GGA-PBEsol run on Cr2Zr2CN3 [Imm2], at the lattice parameters of Zr2Mo2CN3 finished: ⟨dNN⟩ = 2.041 Å, average nearest-neighbor distance at the 6-coordinate Cr site = 2.080 Å
r²SCAN run on Si8C2SnGe5 [Fmm2], [100]–[010] shear strain: +2.25% finished: ⟨dNN⟩ = 2.264 Å, shortest Ge–neighbor distance in the first coordination shell = 2.341 Å, largest Ge–ligand distance in the first coordination shell = 2.364 Å
r²SCAN run on Au2Sr [P6/mmm] finished: ⟨dNN⟩ = 2.952 Å, unit-cell edge length a = 4.751 Å, unit-cell parameter c = 3.919 Å, average nearest-neighbor distance at the 12-coordinate Sr site = 3.371 Å
HSE run on Sr2AsBr [R-3m], at the lattice parameters of Sr2AsCl finished: ⟨dNN⟩ = 3.101 Å, average nearest-neighbor distance at the 6-coordinate Br site = 3.305 Å